Calculated properties

When an O atom (bonded to 1 In, 1 Ga and 1 Zn; to 1 In, 2 Ga and 1 Zn without the defect; 2.77 Å from the defect) at an O vacancy (charge 0; the missing O was bonded to 1 In, 1 Ga and 1 Zn; nearest metals Ga at 1.6 Å, In at 1.8 Å, Zn at 1.9 Å, Zn at 3.1 Å and Zn at 3.1 Å) in low-density a-InGaZnO4 model with ρ = 5.53 g·cm⁻³ is calculated with DFT (r2SCAN) (remark: not checked against measurements; a learned potential made the glass; includes a lasting rearrangement of the glass; with the core hole its sign may differ), the initial-state O 1s binding-energy shift (relative to its element's mean in the defect-free film) is -0.19 eV and the initial-state O 1s binding-energy shift (relative to the same atom without the defect) is -0.54 eV.